{"formula": "FeCo2Nb2O8", "sg": "C2/c", "xc": "PBE+U", "formation energy per atom [eV atom⁻¹]": -2.29}
{"formula": "SiCO4", "sg": "Cc", "xc": "RPBE", "formation energy per atom [eV atom⁻¹]": -1.55}
{"formula": "Y4PSe3", "sg": "Pm-3m", "xc": "PET-MAD-S 1.6 (machine-learned potential)", "formation energy per atom [eV atom⁻¹]": -2.02}
{"formula": "HfNbAlC", "sg": "P3m1", "xc": "SevenNet-l3i5 (machine-learned potential)", "formation energy per atom [eV atom⁻¹]": -0.63}
{"formula": "Al2AsSb", "sg": "R3m", "xc": "DFT (PBE)", "formation energy per atom [eV atom⁻¹]": -0.29}
{"formula": "Sr2FeO2Br2", "sg": "I4/mmm", "xc": "PBE+D3(BJ)", "formation energy per atom [eV atom⁻¹]": -2.17}
{"formula": "PtNi2Fe3", "sg": "P3m1", "xc": "DFT (PBEsol)", "formation energy per atom [eV atom⁻¹]": -0.02}
{"formula": "Ti2WN3", "sg": "P-3m1", "xc": "DFT (r2SCAN)", "remark": "doubtful: it includes the strain energy of another functional's geometry", "formation energy per atom [eV atom⁻¹]": -1.29}
{"formula": "InAlN2", "sg": "Cm", "xc": "PET-OMat-S (machine-learned potential)", "formation energy per atom [eV atom⁻¹]": -0.65}
{"formula": "Pd2Ni5", "sg": "R-3m", "case": "spins ferromagnetic", "xc": "DFT (LDA)", "remark": "doubtful: it includes the strain energy of another functional's geometry", "formation energy per atom [eV atom⁻¹]": 0.10}
{"formula": "Ge4S5TeSe2", "sg": "Cm", "xc": "DFT (PBEsol)", "formation energy per atom [eV atom⁻¹]": -0.19}
{"formula": "LiPd2Sb", "sg": "Fm-3m", "xc": "DFT (PBEsol)", "formation energy per atom [eV atom⁻¹]": -0.61}